silicon carbide in P6_3mc, No. 186, interstitial Na at the core of the basal 30° Shockley partial dislocation with C core atoms, 4H polytype, Burgers vector 1/3⟨1-100⟩, line along ⟨11-20⟩, glide plane (0001), core structure: glide set, with its core atoms paired along the line, one defect per 12.3 Å of line
functional: r2SCAN
shortest interatomic distance from Na in the bulk crystal (charge state +1): 2.09 Å
Löwdin charge of Na in the bulk, charge state +1: 0.82 e